DFT results

compound	system	method	remark	result
oxygen vacancy in 1:4:1 amorphous In-Ga-Zn oxide (In:Ga:Zn cation ratio)	number of atoms: 174, sample index: 2	r²SCAN + transition-state theory	a learned potential made the glass; not checked against measurements	log10 of the defect's diffusivity in cm²/s (at 100 °C, Fermi level at the conduction band minimum, with trapping at charge 0) -16.6; log10 of the defect's diffusivity in cm²/s (at 200 °C, Fermi level at the conduction band minimum, with trapping at charge 0) -13.5; log10 of the defect's diffusivity in cm²/s (at 300 °C, Fermi level at the conduction band minimum, with trapping at charge 0) -11.5; log10 of the defect's diffusivity in cm²/s (at 400 °C, Fermi level at the conduction band minimum, with trapping at charge 0) -10.1
freestanding (111)-oriented ZrO2 thin film 5 cation layers thick, cut from the ferroelectric orthorhombic Pca2_1 phase	polar axis ∥ c, double-sided H2O adsorption at 6 per 46 Å² per face	one-shot HSE06 on r²SCAN+rVV10 orbitals and geometries	not checked against measurements; includes the effect of the field from its faces' net charge	excess energy per surface area (mean of both faces, relative to the crystal and free H2O at 0 K) -0.442 J/m²; energy relative to the bulk monoclinic (P21/c) phase and free H2O at 0 K -63.8 meV per cation
clean Ta(110) surface	O atom (in CH3O; bonded to C, and to 3 Ta of the surface) of reacted MeOH (split into CH3O (on Ta) and H (on Ta)), surface concentration Γ = 0.81 nm⁻²	r²SCAN+rVV10	other products may be lower	bond length O-C 1.45 Å; shortest bond length O-Ta (to the surface) 2.17 Å; longest bond length O-Ta (to the surface) 2.21 Å; height above the adsorbate-free surface's top heavy atom 1.3 Å
ionizing collision of an electron with a free NbF molecule yielding Nb + F⁺ + 2e	-	CCSD(T)//ωB97X-D3(BJ)	not checked against measurements	thermochemical threshold energy at 0 K 23.23 eV
the gas-phase dissociative electron attachment e⁻ + SnMe2(SiH3) → SnMe(SiH3) + CH3⁻	-	PBE0-D3(BJ)//ωB97X-D3(BJ)	not checked against measurements	thermochemical threshold energy at 0 K 1.90 eV
HF-adsorbed hydroxylated hexagonal La2O3(0001) (5.0 HF nm⁻², rearranged OH termination)	lateral cell area of 1.20 nm²	r²SCAN+rVV10	a rebuilt layer, which a real surface needn't reach	shift of the vacuum level from the unmodified surface (against the potential deep in the slab) 0.72 eV
bare Cu(111) vs. methylated amorphous SiO2 standing in for SiOCH, σ(Si-CH3) = 2.8 nm⁻², σ(OH) = 1.4 nm⁻²	initial uptake of tricarbonyl(1,3-cyclohexadiene)ruthenium after the inhibitor bis(dimethylamino)dimethylsilane (100 Pa; a full layer wherever it stays), precursor supplied at 10 Pa	transition-state theory on rev-vdW-DF2//r²SCAN+rVV10 (no better than guessing on published processes)	this method missed its lab check on sticking probabilities; first steps on ideal surfaces, not a film's selectivity; one patch of a glass that a learned potential made; the limits are for a further step that takes 1 s or no time; the slab may have a lower form; this approach missed its lab check on selectivity; uptake on SiOCH may be too high	lower limit of log10 of the uptake rate on Cu(111) over that on SiOCH (150 °C) 18.8; lower limit of log10 of the uptake rate on Cu(111) over that on SiOCH (250 °C) 13.1; lower limit of log10 of the uptake rate on Cu(111) over that on SiOCH (350 °C) 9.2; upper limit of log10 of the uptake rate on Cu(111) over that on SiOCH (150 °C) 22.0; upper limit of log10 of the uptake rate on Cu(111) over that on SiOCH (250 °C) 18.7; upper limit of log10 of the uptake rate on Cu(111) over that on SiOCH (350 °C) 16.3
oxygen-vacancy–hydrogen complex near the interface of an amorphous HfO2 film on amorphous In3GaZn2O8	at a depth of 0.5 Å in amorphous In3GaZn2O8 from interface 2	r²SCAN	one site in one model; shallow levels aren't counted; the passivant doesn't stay bonded at the defect; includes a wider rearrangement of the stack	stable charge across the gap of amorphous In3GaZn2O8 3 e
aqueous cleavage of the Si-O bond of Si(CH3)3-OSi(OH)3 (a cluster model of a silylated oxide or low-k film) by HF	3 additional explicit water molecules, 1 M etchant, associative mechanism	DLPNO-CCSD(T)/CBS//B3LYP-D4 plus ωB97M-V/SMD solvation	this method missed its lab check; in ωB97M-V/SMD it lies below a neighboring minimum, so is no barrier from that side	Gibbs energy of the first transition state relative to the separated reactants (Si-F forms and 2 H transfers, 25 °C) 116.4 kJ/mol; Gibbs energy of the second transition state relative to the separated reactants (Si-O breaks and 2 H transfers, 25 °C) 116.0 kJ/mol
SnMe4 adsorbed on bare Cu(111)	molecular adsorbate, areal density 1.14 nm⁻²	r²SCAN+rVV10	-	shortest nonbonded distance from adsorbate H to surface Cu 2.62 Å
the gas-phase dissociative ionization e⁻ + MoBr(CO)4 → MoBr(CO)3⁺ + CO + 2 e⁻	-	B2GP-PLYP-D3(BJ)//ωB97X-D3(BJ)	not checked against measurements	thermochemical threshold energy at 0 K 9.57 eV
a-In–Ga–Zn–O with cation ratio In:Ga:Zn = 1:3:2	O atom (bonded to 1 In, 1 Ga and 1 Zn; to 2 In and 1 Zn without the defect; 2.68 Å from the defect) at interstitial H (charge -1; as H on metal; nearest metals Zn at 1.9 Å, In at 1.9 Å, Ga at 2.6 Å, In at 2.8 Å and Zn at 2.8 Å)	HSE06 on r²SCAN geometries	such values missed their lab check; a learned potential made the glass; usually not the lowest form at this charge; includes a lasting rearrangement of the glass	quadrupole coupling C_Q of ¹⁷O 5.58 MHz
amorphous form of Ga2O3	O atom (bonded to 4 Ga; 3.53 Å from the defect) at an O vacancy holding one H (charge -1; as H on metal; the missing O was bonded to 3 Ga; nearest metals Ga at 1.3 Å, Ga at 1.6 Å, Ga at 2.6 Å, Ga at 3.5 Å and Ga at 3.5 Å)	LAK on r²SCAN geometries	such values missed their lab check; a learned potential made the glass; metals trap two of the electrons, and in HSE06 such forms are almost never as stable as charge +1	quadrupole coupling C_Q of ¹⁷O 2.83 MHz
the aqueous cleavage of the Sn-O bond of Sn(OH)3-OSn(OH)3 (a cluster model of SnO2) by water	4 further explicit waters, in pure water, hydrolysis	B3LYP-D4/C-PCM	this method missed its lab check; the metal has fewer neighbors than in many solids, so may react far more easily than its film; the metal may hold too few waters; ωB97M-V's barriers on metals are below measured ones; forms with a further bridge, which can be much lower, were left out	Gibbs energy rise at 25 °C (between the two points that set ωB97M-V's barrier) 43.5 kJ/mol
V_O defect in the vicinity of the interface between Al2O3 and the As-terminated (001) surface of In0.5Ga0.5As	2.8 Å into the amorphous Al2O3 from interface 1, the upper As-terminated (001) face of In0.5Ga0.5As against Al2O3, at a site bonded to 3 Al	HSE06	one site in one model; shallow levels aren't counted	stable charge across the gap of In0.5Ga0.5As 0.00 e
4H-SiC (P63mc) with As on 6.25% of the C sites (3.0×10²¹ cm⁻³)	periodic array of neutral dopants, site beside 4 Si (hexagonal), at the undoped r2SCAN lattice, site symmetry 3m, no spin-orbit coupling	TASK on r²SCAN geometries	not checked against measurements; another form is close in energy, and other methods may prefer it; its carriers are neither clearly free nor bound; the valence band edge is ill-defined	calculated mean energy of the lowest impurity band in the gap (above the valence band edge) 0.09 eV; calculated bottom of the lowest impurity band in the gap (above the valence band edge) -0.69 eV; calculated top of the lowest impurity band in the gap (above the valence band edge) 0.76 eV; filling of the lowest impurity band in the gap 100 %; share on As of the lowest impurity band in the gap 29 %; share on As's neighbors of the lowest impurity band in the gap 19 %